| crystal | space group | functional | remark | E_mix (ref. HfSnPtS₆ and HfSnPtSe₆, both P312) [meV/atom] |
|---|---|---|---|---|
| triclinic HfSnPtSe₅S | P1 | r²SCAN+rVV10 | doubtful: the cell and its end members may not have kept one structure | -3.771 |
| triclinic HfSnPtSeS₅ | P1 | DFT-HSE06 | doubtful: it includes the strain energy of another functional's geometry | -1.157 |
| HfSnPtSe3S3 | P1 | r²SCANh | doubtful: it includes the strain energy of another functional's geometry | -0.159 |